Simulation summary

- Ge + Zr system (two neutral atoms in free space), energetically most favorable electronic state identified: scalar-relativistic r²SCAN E_HOMO at R = 0.3 Å -3.70 eV, E_HOMO at R = 0.35 Å -2.60 eV, E_HOMO at R = 0.4 Å -3.44 eV, E_HOMO at R = 0.45 Å -4.30 eV, E_HOMO at R = 0.5 Å -4.73 eV, E_HOMO at R = 0.6 Å -3.88 eV
- corundum (Al₂O₃), carbon-for-oxygen substitution neighboring a nitrogen-for-oxygen substitution (C_O–N_O), charge 0, spin 1/2, about C1 symmetry, nucleus: O with 4 Al at 1.83 to 1.97 Å, 2.55 Å from the atom with the most spin: r²SCAN on HSE06 geometries ¹⁷O quadrupole coupling constant 2.84 MHz, N↑ − N↓ in the atom's Voronoi cell 0.040 electrons
- Gd-doped rocksalt Al₀.₈₃Sc₀.₁₇N with 16.7% of the cation sites substituted, zero stress, one Al₃₂Sc₈Gd₈N₄₈ special quasirandom structure (SQS): HSE06 on r²SCAN+rVV10 geometries (remark: the same calculation in r2SCAN+rVV10 missed its lab check) energy above the wurtzite phase 266.9 meV per formula unit
- transition state of the gas-phase ligand exchange Co(acac)2 + AlH3 → CoH(acac) + AlH2(acac), quartet path, step 2 of 2; acac: acetylacetonate: ωB97X-D3(BJ) imaginary-mode wavenumber (magnitude) 84 1/cm, Co···Al separation in the additional bonding contact between the reactants 2.47 angstrom, Co-Al MBO (additional reactant–reactant bond) 0.42, Co···H separation in the additional bonding contact between the reactants 1.84 angstrom, Co-H MBO (additional reactant–reactant bond) 0.35, q_Hirshfeld (first reactant fragment) 0.05 e
- wurtzite AlN with 33.3% La on the cation sublattice, (0001)-oriented film at +1% biaxial strain, single Al₃₂La₁₆N₄₈ special quasirandom structure: LDA (remark: not checked against measurements) ε_⊥^S (static, E ⊥ c) 16.84, static dielectric constant along c at fixed strain 18.64
- α-PbO₂-structured TiO₂ with 1 Ge replacing Ti for every 16 formula units, fully relaxed: HSE06 on r²SCAN+rVV10 geometries (remark: the same calculation in r2SCAN+rVV10 missed its lab check; these methods wrongly put other TiO2 phases below rutile; the α-PbO2-type cell's phonons weren't tested) E_rel (rutile reference) -1.5 meV per formula unit
- amorphous gallium-zinc oxide (2:1 Ga:Zn), Zn atom (neighbours O at 1.93, 1.96, 1.96 and 2.00 Å; H at 1.71 Å; nearest metal Ga at 2.88 Å; 1.71 Å from the defect) at interstitial H (charge 0; as H on metal; nearest metals Zn at 1.7 Å, Ga at 1.9 Å, Ga at 2.6 Å, Zn at 2.8 Å and Ga at 3.4 Å): r2SCAN (remark: a learned potential made the glass; the structure isn't a minimum in HSE06; the isotropic part lacks core polarization; this form is never the stable one in HSE06) ⁶⁷Zn Fermi contact coupling constant -43.9 MHz, smallest-magnitude ⁶⁷Zn A-tensor principal component -22.9 MHz, intermediate-magnitude principal value of the ⁶⁷Zn hyperfine tensor -46.1 MHz, principal ⁶⁷Zn HFCC (largest in magnitude) -62.8 MHz
- CH₃N(CH₂)CH₂CN(CH₃)CH₃* → CH₃N(CH)CH₂CN(CH₃)CH₃* + H* on Co(0001): RPBE//rev-vdW-DF2 (remark: not checked against measurements) surface reaction energy ΔE, each adsorbate in its own cell -0.11 eV
- the gas-phase dissociative ionization e⁻ + Ni(CO)2(NH3) → Ni(CO)2⁺ + NH3 + 2 e⁻: B2GP-PLYP-D3(BJ)//ωB97X-D3(BJ) (remark: not checked against measurements; the double hybrid and the other functionals disagree) minimum energy thermochemically required for the reaction at 0 K 10.21 eV
- one Ni atom on free-standing monolayer 1H-MoS2 with two neighbouring empty S columns, where it lands, in a periodic sheet of 77 atoms: HSE06+rVV10 on r²SCAN+rVV10 geometries HOMO level, with the atom-side vacuum level as zero -6.09 eV, E_LUMO vs. vacuum level on the side with the atom -4.89 eV
- wurtzite GaN with 8.33% B on the cation sublattice, (0001)-oriented film at -1% biaxial strain, single Ga₄₄B₄N₄₈ special quasirandom structure: PBEsol (remark: not checked against measurements) piezoelectrically stiffened longitudinal sound velocity along the c axis 8.25 km s⁻¹
- amorphous In-Ga oxide (In:Ga = 3:1), Ga atom (bonded to 4 O; 3.19 Å from the defect) at interstitial H (charge -1; as a hydroxyl; nearest metals In at 2.5 Å, In at 2.5 Å, In at 2.8 Å, In at 3.0 Å and In at 3.1 Å): r2SCAN (remark: not checked against measurements; a learned potential made the glass; it may ionize in a larger cell; metals trap two of the electrons, and in HSE06 such forms are almost never as stable as charge +1; includes a lasting rearrangement of the glass; without the cell's charged background, about 0.2 eV higher per unit of positive charge; with the core hole its sign may differ) initial-state ΔBE(Ga 1s) vs. the Ga mean in the defect-free film 0.37 eV, defect-induced initial-state shift in the Ga 1s binding energy of the same atom -0.02 eV